DFT results

[r2SCAN+rVV10] Ti2AlC(0001)/tetragonal MoO2(100), coincidence cell 2: work of separation = 4.77 J/m², shortest distance across = 1.96 Å, contact potential = -1.47 eV
[r2SCAN+rVV10] K2HgO2(110)/K3AuO(110): work of separation = 0.341 J/m², shortest distance across = 2.59 Å, interface dipole = 0.987 eV
[r2SCAN+rVV10] Cu2HgGeS4(001)/GaAs(100): work of separation = 1.21 J/m², shortest distance across = 2.34 Å, interface dipole = -0.459 eV
[r2SCAN+rVV10] In(110)/ZrGe2(010), coincidence cell 2: work of separation = 1.72 J/m², shortest distance across = 2.75 Å, contact potential = -0.270 eV